DD-r²SCANH gives LuCuO₃ (Pnma, #62) a theoretical widest gap near the Fermi level of 1.307 eV and a theoretical gap between filled and empty levels of 1.307 eV.

HSEsol predicts that the (010) surface of ScIn2N3 (Immm) (11.6 Å film) has a theoretical band gap of 1.59 eV.

DFT-PBEsol gives a neutral F-site vacancy in CsClF₂ (C2/m, #12) (32-atom supercell) a net spin moment of the cell of 1 μB and a largest spin moment on one atom of 0.453 μB.

DFT-HSE06 predicts that a neutral Cr-site vacancy in CeCr₄Mn₃O₁₂ (Im3̄, #204) (40-atom supercell) (remark: not the ground state) has a density of states within about 0.4 eV of the Fermi level of 0.134 states/eV per atom, a spin polarisation near the Fermi level of 100 %, a net spin moment of the cell of 44 μB and a largest spin moment on one atom of 3.314 μB.

vdW-DF3-opt1 predicts that Ga replacing Al (10-fold site) in LaAl (Cmcm, #63) (1/16 substitution) has a density of states within about 0.4 eV of the Fermi level of 0.725 states/eV per atom.

DFT-r2SCAN predicts that a neutral Ar interstitial in BaH2O7Br2 (C2/c) (24-atom cell, from the pure elements) has a defect formation energy of 1.01 eV.

DFT-PBEsol predicts that Cu replacing Ru in Ru₂Al₃ (I4/mmm, #139) (1/10 substitution) has a substitution energy of 1.18 eV.

DFT-r2SCAN gives VTa₂NbC₄ (R3m, #160) a lattice constant a of 3.118 Å and a lattice constant c of 30.30 Å.

DFT-HSE06 predicts that the ordered Mg₀.₅Zn₀.₅SiO₃ (001) surface (C2/c, #15) (9.9 Å thick film) has a mean distance to the nearest neighbour of 1.677 Å, a distance between the film's outermost nuclei of 8.727 Å and a shortest distance between two atoms of 1.547 Å.

DFT-PBEsol predicts that YIr₂O₆ (P3̄1m, #162) (remark: not the ground state) has a bulk modulus of 162 GPa.

DFT-r2SCAN predicts that a neutral In-site vacancy in Ti₂WIn (P4/mmm, #123) (32-atom supercell) has a mean outward shift of the defect site's first shell of neighbours of -0.041 Å and a largest shift of a host atom of 0.095 Å.

HSE12+SOC gives a 2D sheet of ordered SnS₁.₆Se₀.₄ (C2/m, #12) (layer number N = 1) an electron affinity of 4.90 eV.

DFT-r2SCAN predicts that Mg replacing As in famatinite-type Cu₃AsSe₄ (1/4 substitution) has a substitution energy of -2.08 eV.

HSE12 predicts that the Co₂Pt₃Cu (101) surface (P4/mmm, #123) (5.2 Å thick film) has a net moment of 0.98 μB per atom.

r²SCAN+SOC gives Zr₃RuZn₂ (P3̄m1, #164) (remark: doubtful: it includes the strain energy of another functional's geometry) an energy of formation of -0.41 eV per atom.

HISS gives a sheet of Cr2Te2BrI (Pmm2) (1 layer) a net moment of 1.00 μB per atom.

HISS gives a 2D sheet of MnCr₂O₈ (P3̄, #147) (2 monolayers) a largest spin moment on one atom of 2.715 μB.

DFT-HSE06 gives Zr₂Ti₃VN₈ (Cm, #8) a theoretical band gap of 0.00 eV.

DFT-HSE06 gives the Mg₂NbIr (110) surface (F4̄3m, #216) (18.0 Å thick film) (remark: doubtful) a work function of 4.01 eV.

DFT-PBEsol predicts that a neutral Se-site vacancy in ordered PbS₀.₂₅Se₀.₂₅Te₀.₅ (R3̄m, #166) (32-atom supercell, elemental reference states) has a defect formation energy of 2.25 eV.

PET-OMat-S+D3(BJ) (machine-learned potential) predicts that neutral antisite Te on the S sublattice (site 1 of 2) in ordered MoSSe₀.₅Te₀.₅ (P6̄m2, #187) (36-atom supercell, elemental reference states) has a defect formation energy of 0.97 eV.

DFT-HSE06 gives sphalerite (zinc monosulfide) a lattice constant a of 5.425 Å. Measurements on ZnS (F-43m) find a = 5.41 Å (cubic, 300 K).

DFT-PBEsol predicts that Ge replacing Si (next to 1 Ir, 4 Ni and 4 Pd) in IrPdNi₂Si₂ (P4mm, #99) (1/8 substitution) has a density of states within about 0.4 eV of the Fermi level of 0.410 states/eV per atom.

DFT-PBEsol gives MoRh₂Co (I4/mmm, #139) an elastic constant C12 of 226.1 GPa, an elastic constant C13 of 202.2 GPa, an elastic constant C33 of 441.5 GPa, an elastic constant C44 of 173.1 GPa, a largest spin moment on one atom of 1.292 μB and a Poisson's ratio (Hill average) of 0.278.